PBE gives the (101) surface of Cs2SnBr2I4 (space group I4/mmm) (6.8 Å film) an average nearest-neighbor distance of 3.014 angstrom, a geometric slab thickness excluding atomic radii of 3.499 angstrom and a shortest interatomic distance d_min of 2.690 angstrom.
PBE predicts that a sheet of VSe2 (under +1.5% of biaxial strain in its plane) (remark: not the ground state) has a workfunction of 5.02 eV.
PBEsol predicts that the (111) face of L12 Fe3Pt (space group Pm-3m) (6.4 Å thick film) has a total magnetic moment per atom of 2.23 μ_B/atom.
PBEsol predicts that the (001) face of rock-salt InN (space group Fm-3m) (4.6 Å thick film) has a mean density of states in a window of roughly ±0.2 eV centred on EF of 0.105 states/eV per atom.